Task: estimate the r2SCAN + SOC result for C22H24O4S2 [P-1, no. 2].
Answer: energy separation of the spin-split valence bands 0.00 meV, linear spin-splitting coefficient for holes 0.00 eV Å, CB spin splitting 0.00 meV and spin-splitting strength α in the conduction band 0.00 eV Å

Q: What does r2SCAN + SOC give for Cs2LiYAt6 [Fm-3m, no. 225]?
A: The energy separation of the spin-split valence bands is 0.00 meV, the linear spin-splitting coefficient for holes is 0.00 eV Å, the CB spin splitting is 0.00 meV and the spin-splitting strength α in the conduction band is 0.00 eV Å.

Task: estimate the r2SCAN + SOC result for K4CdP2 [R-3m, no. 166].
Answer: energy separation of the spin-split valence bands 0.00 meV, linear spin-splitting coefficient for holes 0.00 eV Å, CB spin splitting 0.00 meV and spin-splitting strength α in the conduction band 0.00 eV Å

Q: What does r2SCAN + SOC give for HgBrF5 [C2/c, no. 15]?
A: The energy separation of the spin-split valence bands is 0.00 meV, the linear spin-splitting coefficient for holes is 0.00 eV Å, the CB spin splitting is 0.00 meV and the spin-splitting strength α in the conduction band is 0.00 eV Å.

Q: What does r2SCAN + SOC give for BaInSiH [P3m1, no. 156]?
A: The energy separation of the spin-split valence bands is 0.00 meV, the CB spin splitting is 11 meV and the spin-splitting strength α in the conduction band is 0.57 eV Å.

Task: estimate the r2SCAN + SOC result for Mg5I2O12 [P1, no. 1].
Answer: energy separation of the spin-split valence bands 2 meV and CB spin splitting 0.00 meV

Task: estimate the r2SCAN + SOC result for C14H20Se4 [P21/c].
Answer: energy separation of the spin-split valence bands 0.00 meV, linear spin-splitting coefficient for holes 0.00 eV Å, CB spin splitting 0.00 meV and spin-splitting strength α in the conduction band 0.00 eV Å

Task: estimate the r2SCAN + SOC result for HgCd(SeCN)4 [I-4].
Answer: energy separation of the spin-split valence bands 19 meV and CB spin splitting 0.00 meV